Compound; Theory; Remark; Log10 of the desorption rate constant in s⁻¹ (200 °C); Log10 of the desorption rate constant in s⁻¹ (300 °C); Log10 of the desorption rate constant in s⁻¹ (400 °C)
Zn(N(CH3)2)(C2H5) adsorbed on Mo(110); detailed balance with unit sticking on r2SCAN+rVV10//rev-vdW-DF2; the same calculation in rev-vdW-DF2 missed its lab check on binding energies; -13.7; -8.3; -4.6